DFT results

At the r2SCAN level, the B interstitial at the (011) twin boundary of C54-type TiSi2 (most stable site, one solute atom per 1.13 nm², with a the shortest axis and c the longest) shows a minimum B-Si distance from the solute of 2.01 angstrom, a minimum B-Ti distance from the solute of 2.49 angstrom, a Bader charge of the B solute of -2.30 e and an atomic volume of the B solute (Voronoi) of 9.4 Å³.

At the r2SCAN level, interstitial B at the coincidence interface of C54 TiSi2(001) with Ta-terminated WC-type TaN(0001) (most stable site, one solute atom per 1.38 nm², matched at 7:19 surface cells, rotated by 4.2°, TaN strained by -1.2% and -1.8%, with a the shortest axis and c the longest) (remark: an idealized interface, with no sites tried inside the TaN; the host has moments that may be an artifact) shows a minimum B-Si distance from the solute of 1.94 angstrom, a minimum B-Ta distance from the solute of 2.20 angstrom, a minimum B-Ti distance from the solute of 2.38 angstrom, a Bader charge of the B solute of -2.25 e and an atomic volume of the B solute (Voronoi) of 10.0 Å³.

According to r2SCAN+rVV10, B substituting for Si at the coincidence interface of C54 TiSi2(001) with two sheets of graphene (most stable site, one solute atom per 0.59 nm², matched at 1:4 surface cells, rotated by 0.1°, graphene strained by -2.8% and -3.4%, with a the shortest axis and c the longest) (remark: an idealized interface, with no sites tried inside the graphene) has a minimum B-Si distance from the solute of 2.02 angstrom, a minimum B-Ti distance from the solute of 2.29 angstrom, a Bader charge of the B solute of -1.86 e and an atomic volume of the B solute (Voronoi) of 14.2 Å³.

At the r2SCAN level, interstitial B at the coincidence interface of B20 CoSi(001) with Ti-terminated TiN(111) (most stable site, one solute atom per 1.15 nm², matched at 6:15 surface cells, rotated by 0°, TiN strained by 1.5% and -2.4%) (remark: an idealized interface, with no sites tried inside the TiN; the host has moments that may be an artifact; the interface was relaxed in a higher electronic state) shows a minimum B-Si distance from the solute of 2.00 angstrom, a minimum B-Co distance from the solute of 2.09 angstrom, a minimum B-Ti distance from the solute of 2.21 angstrom, a Bader charge of the B solute of -1.64 e, a Hirshfeld magnetic moment on the B solute atom of 0.00 Bohr magnetons and an atomic volume of the B solute (Voronoi) of 9.0 Å³.